Computed values

ZnCoAl4O8 [F-43m] by r²SCAN+U => net magnetic moment μ 0.00 μB/atom
Ag5RhBr12 [C2/m] by r²SCAN+rVV10 => net magnetic moment μ 0.22 μB/atom
MnFeB [P-1] by DFT (r2SCAN) => net magnetic moment μ 0.00 μB/atom
TlCuMnS3 [P2_1/m] by DFT (r2SCAN) => net magnetic moment μ 0.53 μB/atom
Ni3Pt7 [P-1] by DFT (r2SCAN) => net magnetic moment μ 0.52 μB/atom
MgFe2O(PO4)2 [Pnma] by r²SCAN+U => net magnetic moment μ 0.00 μB/atom
Tl2InNpI6 [R3] by r²SCAN+U => net magnetic moment μ 0.40 μB/atom
Cs2Au2NpTe4 [C2/m] by r²SCAN+rVV10 => net magnetic moment μ 0.37 μB/atom
CsPuP2S7 [P21/c] by r²SCAN+rVV10 => net magnetic moment μ 0.45 μB/atom
C32H26CoF6N2O6 [P-1] by r²SCAN+rVV10 => net magnetic moment μ 0.04 μB/atom
Y2Ni5Si3 [Ibam] by DFT (r2SCAN) => net magnetic moment μ 0.00 μB/atom
CsNiPu2S4 [Cmcm] by DFT (r2SCAN) => net magnetic moment μ 1.12 μB/atom
Tl4MnBr6 [P4/mnc] by r²SCAN+U+rVV10 => net magnetic moment μ 0.00 μB/atom
NiPt [P1] by DFT (r2SCAN) => net magnetic moment μ 0.61 μB/atom; vs experiment: NiPt (disordered, Fm-3m): saturation moment per atom = 0.25 μB (disordered, vibrating sample magnetometer)
Pb2CuO2Cl2 [I4/mmm] by r²SCAN+U+rVV10 => net magnetic moment μ 0.00 μB/atom
Sc3Zr3FeBi2 [P-62m] by DFT (r2SCAN) => net magnetic moment μ 0.34 μB/atom